At the rSCAN level, Cs2ClBr [P4mm] (remark: doubtful: it includes the strain energy of another functional's geometry) shows a heat of formation of -2.13 eV/atom.
According to PBE, Pb3HgS4 [R-3m] has a heat of formation of -0.38 eV/atom.
According to r2SCAN, Cu₂PdSn [Fm3̄m] (remark: doubtful) has a heat of formation of -0.12 eV/atom.
At the r2SCAN level, B1 magnesia (remark: doubtful: it includes the strain energy of another functional's geometry) shows a heat of formation of -3.04 eV/atom. When MgO (Fm-3m) is measured, the formation enthalpy is -602 kJ/mol (298 K).
At the PBE level, Pt₃NiSi₄ [Pmc2₁] shows a heat of formation of -0.63 eV/atom.
According to r2SCAN, In₂GaAlP₄ [P4̄m2] has a heat of formation of -0.48 eV/atom.
At the MACE-MPA-0 (machine-learned potential) level, GaAl2BSb4 [Pmm2] shows a heat of formation of 0.06 eV/atom.
At the PBEsol level, MnZnSe₂ [R3m] (remark: not the ground state; doubtful: it includes the strain energy of another functional's geometry) shows a heat of formation of -0.42 eV/atom.
According to LDA, SnGeSi₆ [Pm] has a heat of formation of 0.08 eV/atom.
At the PBE+D3(BJ) level, CdZn₅Se₆ [Amm2] shows a heat of formation of -0.32 eV/atom.
According to PBEsol, zincblende niobium mononitride has a heat of formation of -0.87 eV/atom. Experimentally, NbN (phase not stated) has a formation enthalpy of -235.1 kJ/mol (298 K).
At the PBE level, PtV₂P₂Br₂ [C2/m] shows a heat of formation of -0.61 eV/atom.
According to WC, NbBPb2 [R3m] (remark: doubtful: it includes the strain energy of another functional's geometry) has a heat of formation of 0.32 eV/atom.
According to PBE, Co₃CuBi₈ [R3̄] has a heat of formation of 0.18 eV/atom.
At the PET-OMAD-S (machine-learned potential) level, KAg4In6 [P-6m2] shows a heat of formation of -0.10 eV/atom.
At the LAK level, SnSi₁₁ [P3m1] (remark: doubtful: it includes the strain energy of another functional's geometry) shows a heat of formation of 0.10 eV/atom.